Q: What does ωB97M-V/C-PCM//B3LYP-D4 give for Si-N bond breaking by aqueous NH₄⁺/HF₂⁻ etchant in the Si nitride model cluster Si(NHSiH₃)₂(NH₂)-NHSiH₃ (3 further explicit waters, etchant at 1 mol/L, its parts already together, associative path) (remark: this method missed its lab check; the change with temperature is unreliable; probably overstates the barrier, as another protonated group would leave first; ωB97M-V's Si-N barriers are far below those from measured etch rates)?
A: The log10 of the Eyring rate per bond in s⁻¹ (80 °C, 1 mol/L of preassociated etchant) is 4.4.

Q: What does HSE06 on r2SCAN geometries give for an O atom (bonded to 2 In and 1 Ga; 2.79 Å from the defect) at an O vacancy holding one H (charge +1; as H on metal; the missing O was bonded to 4 In; nearest metals In at 2.1 Å, In at 2.1 Å, In at 2.4 Å, In at 2.5 Å and Ga at 3.4 Å) in a-InGaO (In:Ga = 2:1) (remark: such values missed their lab check; a learned potential made the glass)?
A: The quadrupole coupling C_Q of ¹⁷O is 5.10 MHz.